Computed values

Q: What does r²SCAN ΔSCF on r²SCAN+rVV10 geometries give for a surface Mo atom (bonded to 2 O and 10 Mo, and to Cl of the adsorbate; 1.1 Å below the adsorbate-free surface's top heavy atom; one of 2 alike) beside reacted Si2Cl6 (split into Cl4Si2 (on O) and 2 × Cl (on Mo)) on Mo(110)-(2×1) with 0.5 ML of O in threefold hollow sites (adsorbed at an areal density of 0.89/nm²) (remark: its lab check passed, but had no case like this; other products may be lower)?
A: The core-level Mo 3d5/2 binding energy (from the Fermi level, calibrated to one measured line) is 228.31 eV, the core-level Mo 3d5/2 binding-energy shift (relative to the substrate's own line) is 0.41 eV, the initial-state part of the Mo 3d5/2 shift (relative to the substrate's own line) is 0.53 eV and the final-state (screening) part of the Mo 3d5/2 shift (relative to the substrate's own line) is -0.12 eV.